Computed values

| Crystal | System | Functional | Largest C–Ru–O bond angle [deg] |
|---|---|---|---|
| gaseous Ru(CO)4(OH2) | name: aquatetracarbonylruthenium | ωB97X-D3(BJ) | 180 |